Simulation summary

With hybrid DFT (HSE06), we obtain for IrPd in P-6m2 (remark: doubtful: it includes the strain energy of another functional's geometry) a formation energy of 0.23 eV per atom. With DFT (PBEsol), we obtain for SrMgIn2 in Fm-3m, no. 225 a formation energy of -0.32 eV per atom.